Computed values

* MoCrAs2P2 [Cm, no. 8]: rMS-RPBEl (remark: doubtful: it includes the strain energy of another functional's geometry) mixing enthalpy with respect to Cm MoCrAs4 and Cm MoCrP4 14.19 meV per atom